First-principles data

Within DFT-r2SCAN, the Mg-C pair (Mg on Mo's site and interstitial C) in Mo in Im-3m (108-site supercell) is found to have a d(Mg–C) in the lowest-energy structure found of 1.97 Å.